Computed values

La₄AsTe₃ in I4/mmm, point defect Cl_Te (site 1 of 2), with 8.33% chlorine
functional: DFT-PBEsol
density of states within about 0.4 eV of the Fermi energy: 0.569 states/eV per atom